{"compound": "amorphous Si3N4, surface groups: 4.3 NH2/nm² + 4.3 NH/nm²", "system": "reaction Hf(NMe2)4 → HfC8H24N4* (in which the surface's N-Si bond parts; Hf(NMe2)4 = tetrakis(dimethylamido)hafnium), 1.16 nm² of surface per supercell", "method": "r2SCAN+rVV10", "remark": "one patch of a glass that a learned potential made; the slab has a lower form", "N-Si distance at the transition state (a bond that the reaction forms) [Å]": 2.48, "N-Si distance at the transition state (a bond that the reaction breaks) [Å]": 2.26, "lower bound on the transition state's imaginary frequency [cm-1]": 215}